Relaxed structures from a DFT study of PtAl2 (Fm-3m); fluorite-type structure, in biaxial tension in (111)

They can include metastable forms, forms that only their symmetry keeps from distorting, and reference structures, such as a clean host or a free molecule. Many lattices were held, and may come from another functional.

The crystal (PtAl2), relaxed in r2SCAN with its biaxial tensile strain held at 0.8% and its other strains free:
{"group": "R-3m", "cell": {"a": 4.205, "c": 10.133}, "sites": [["Al", "6c", 0, 0, 0.2516], ["Pt", "3a", 0, 0, 0]]}

The crystal (PtAl2), relaxed in r2SCAN with its biaxial tensile strain held at 2% and its other strains free:
{"group": "R-3m", "cell": {"a": 4.255, "c": 10.009}, "sites": [["Al", "6c", 0, 0, 0.2542], ["Pt", "3a", 0, 0, 0]]}

The crystal (PtAl2), relaxed in r2SCAN with its biaxial tensile strain held at 4% and its other strains free:
{"group": "R-3m", "cell": {"a": 4.338, "c": 9.835}, "sites": [["Al", "6c", 0, 0, 0.2581], ["Pt", "3a", 0, 0, 0]]}

The crystal (PtAl2), relaxed in r2SCAN with its biaxial tensile strain held at 6% and its other strains free:
{"group": "R-3m", "cell": {"a": 4.421, "c": 9.677}, "sites": [["Al", "6c", 0, 0, 0.2617], ["Pt", "3a", 0, 0, 0]]}

The crystal (PtAl2), relaxed in r2SCAN with its biaxial tensile strain held at 8% and its other strains free:
{"group": "R-3m", "cell": {"a": 4.505, "c": 9.536}, "sites": [["Al", "6c", 0, 0, 0.2652], ["Pt", "3a", 0, 0, 0]]}

The crystal (PtAl2), relaxed in r2SCAN with its biaxial tensile strain held at 10% and its other strains free:
{"group": "R-3m", "cell": {"a": 4.588, "c": 9.411}, "sites": [["Al", "6c", 0, 0, 0.2681], ["Pt", "3a", 0, 0, 0]]}

The crystal (PtAl2), relaxed in r2SCAN with its biaxial tensile strain held at 12% and its other strains free:
{"group": "R-3m", "cell": {"a": 4.672, "c": 9.299}, "sites": [["Al", "6c", 0, 0, 0.2707], ["Pt", "3a", 0, 0, 0]]}

The crystal (PtAl2), relaxed in r2SCAN with its biaxial tensile strain held at 14% and its other strains free:
{"group": "R-3m", "cell": {"a": 4.755, "c": 9.196}, "sites": [["Al", "6c", 0, 0, 0.2729], ["Pt", "3a", 0, 0, 0]]}

The crystal (PtAl2), relaxed in r2SCAN with its biaxial tensile strain held at 16% and its other strains free:
{"group": "R-3m", "cell": {"a": 4.839, "c": 9.109}, "sites": [["Al", "6c", 0, 0, 0.2745], ["Pt", "3a", 0, 0, 0]]}

The crystal (PtAl2), relaxed in r2SCAN with its biaxial tensile strain held at 18% and its other strains free:
{"group": "R-3m", "cell": {"a": 4.922, "c": 9.025}, "sites": [["Al", "6c", 0, 0, 0.2758], ["Pt", "3a", 0, 0, 0]]}

The crystal (PtAl2), relaxed in r2SCAN with its biaxial tensile strain held at 22% and its other strains free:
{"group": "R-3m", "cell": {"a": 5.089, "c": 8.918}, "sites": [["Al", "6c", 0, 0, 0.2766], ["Pt", "3a", 0, 0, 0]]}

The crystal (PtAl2), relaxed in r2SCAN with its biaxial tensile strain held at 20% and its other strains free:
{"group": "R-3m", "cell": {"a": 5.005, "c": 8.975}, "sites": [["Al", "6c", 0, 0, 0.2761], ["Pt", "3a", 0, 0, 0]]}

The crystal (PtAl2), relaxed in PBEsol with its biaxial tensile strain held at 0.8% and its other strains free:
{"group": "R-3m", "cell": {"a": 4.203, "c": 10.128}, "sites": [["Al", "6c", 0, 0, 0.2517], ["Pt", "3a", 0, 0, 0]]}

The crystal (PtAl2), relaxed in PBEsol with its biaxial tensile strain held at 2% and its other strains free:
{"group": "R-3m", "cell": {"a": 4.253, "c": 10.0}, "sites": [["Al", "6c", 0, 0, 0.2543], ["Pt", "3a", 0, 0, 0]]}

The crystal (PtAl2), relaxed in PBEsol with its biaxial tensile strain held at 4% and its other strains free:
{"group": "R-3m", "cell": {"a": 4.336, "c": 9.819}, "sites": [["Al", "6c", 0, 0, 0.2583], ["Pt", "3a", 0, 0, 0]]}

The crystal (PtAl2), relaxed in PBEsol with its biaxial tensile strain held at 6% and its other strains free:
{"group": "R-3m", "cell": {"a": 4.419, "c": 9.65}, "sites": [["Al", "6c", 0, 0, 0.2622], ["Pt", "3a", 0, 0, 0]]}

The crystal (PtAl2), relaxed in PBEsol with its biaxial tensile strain held at 8% and its other strains free:
{"group": "R-3m", "cell": {"a": 4.503, "c": 9.491}, "sites": [["Al", "6c", 0, 0, 0.2663], ["Pt", "3a", 0, 0, 0]]}

The crystal (PtAl2), relaxed in PBEsol with its biaxial tensile strain held at 10% and its other strains free:
{"group": "R-3m", "cell": {"a": 4.586, "c": 9.353}, "sites": [["Al", "6c", 0, 0, 0.2695], ["Pt", "3a", 0, 0, 0]]}

The crystal (PtAl2), relaxed in PBEsol with its biaxial tensile strain held at 12% and its other strains free:
{"group": "R-3m", "cell": {"a": 4.67, "c": 9.219}, "sites": [["Al", "6c", 0, 0, 0.2727], ["Pt", "3a", 0, 0, 0]]}

The crystal (PtAl2), relaxed in PBEsol with its biaxial tensile strain held at 14% and its other strains free:
{"group": "R-3m", "cell": {"a": 4.753, "c": 9.103}, "sites": [["Al", "6c", 0, 0, 0.2756], ["Pt", "3a", 0, 0, 0]]}

The crystal (PtAl2), relaxed in PBEsol with its biaxial tensile strain held at 16% and its other strains free:
{"group": "R-3m", "cell": {"a": 4.836, "c": 8.99}, "sites": [["Al", "6c", 0, 0, 0.2779], ["Pt", "3a", 0, 0, 0]]}

The crystal (PtAl2), relaxed in PBEsol with its biaxial tensile strain held at 20% and its other strains free:
{"group": "R-3m", "cell": {"a": 5.003, "c": 8.808}, "sites": [["Al", "6c", 0, 0, 0.2811], ["Pt", "3a", 0, 0, 0]]}

The crystal (PtAl2), relaxed in PBEsol with its biaxial tensile strain held at 22% and its other strains free:
{"group": "R-3m", "cell": {"a": 5.086, "c": 7.744}, "sites": [["Al", "6c", 0, 0, 0.3187], ["Pt", "3a", 0, 0, 0]]}

The crystal (PtAl2), relaxed in PBEsol with its biaxial tensile strain held at 18% and its other strains free:
{"group": "R-3m", "cell": {"a": 4.92, "c": 8.902}, "sites": [["Al", "6c", 0, 0, 0.2794], ["Pt", "3a", 0, 0, 0]]}

The crystal (PtAl2), relaxed in RPBE with its biaxial tensile strain held at 0.8% and its other strains free:
{"group": "R-3m", "cell": {"a": 4.26, "c": 10.268}, "sites": [["Al", "6c", 0, 0, 0.2517], ["Pt", "3a", 0, 0, 0]]}

The crystal (PtAl2), relaxed in RPBE with its biaxial tensile strain held at 2% and its other strains free:
{"group": "R-3m", "cell": {"a": 4.311, "c": 10.143}, "sites": [["Al", "6c", 0, 0, 0.2543], ["Pt", "3a", 0, 0, 0]]}

The crystal (PtAl2), relaxed in RPBE with its biaxial tensile strain held at 4% and its other strains free:
{"group": "R-3m", "cell": {"a": 4.395, "c": 9.961}, "sites": [["Al", "6c", 0, 0, 0.2583], ["Pt", "3a", 0, 0, 0]]}

The crystal (PtAl2), relaxed in RPBE with its biaxial tensile strain held at 6% and its other strains free:
{"group": "R-3m", "cell": {"a": 4.48, "c": 9.804}, "sites": [["Al", "6c", 0, 0, 0.262], ["Pt", "3a", 0, 0, 0]]}

The crystal (PtAl2), relaxed in RPBE with its biaxial tensile strain held at 8% and its other strains free:
{"group": "R-3m", "cell": {"a": 4.565, "c": 9.658}, "sites": [["Al", "6c", 0, 0, 0.2657], ["Pt", "3a", 0, 0, 0]]}

The crystal (PtAl2), relaxed in RPBE with its biaxial tensile strain held at 10% and its other strains free:
{"group": "R-3m", "cell": {"a": 4.649, "c": 9.53}, "sites": [["Al", "6c", 0, 0, 0.2686], ["Pt", "3a", 0, 0, 0]]}

The crystal (PtAl2), relaxed in RPBE with its biaxial tensile strain held at 12% and its other strains free:
{"group": "R-3m", "cell": {"a": 4.734, "c": 9.403}, "sites": [["Al", "6c", 0, 0, 0.2715], ["Pt", "3a", 0, 0, 0]]}

The crystal (PtAl2), relaxed in RPBE with its biaxial tensile strain held at 14% and its other strains free:
{"group": "R-3m", "cell": {"a": 4.818, "c": 9.298}, "sites": [["Al", "6c", 0, 0, 0.2739], ["Pt", "3a", 0, 0, 0]]}

The crystal (PtAl2), relaxed in RPBE with its biaxial tensile strain held at 16% and its other strains free:
{"group": "R-3m", "cell": {"a": 4.903, "c": 9.209}, "sites": [["Al", "6c", 0, 0, 0.2755], ["Pt", "3a", 0, 0, 0]]}

The crystal (PtAl2), relaxed in RPBE with its biaxial tensile strain held at 20% and its other strains free:
{"group": "R-3m", "cell": {"a": 5.072, "c": 9.053}, "sites": [["Al", "6c", 0, 0, 0.2773], ["Pt", "3a", 0, 0, 0]]}

The crystal (PtAl2), relaxed in RPBE with its biaxial tensile strain held at 22% and its other strains free:
{"group": "R-3m", "cell": {"a": 5.156, "c": 7.858}, "sites": [["Al", "6c", 0, 0, 0.3192], ["Pt", "3a", 0, 0, 0]]}

The crystal (PtAl2), relaxed in RPBE with its biaxial tensile strain held at 18% and its other strains free:
{"group": "R-3m", "cell": {"a": 4.987, "c": 9.122}, "sites": [["Al", "6c", 0, 0, 0.2766], ["Pt", "3a", 0, 0, 0]]}
